When TiReS₂Se₂ (#187) (lattice parameters set to NbReS₂Se₂ values) is calculated with PBEsol, the density of states within about 0.2 eV of the Fermi level is 0.569 states/eV per atom. We ran PBE on NaLaHfZrO₆ (#82) and found that its formation energy is -3.23 eV per atom.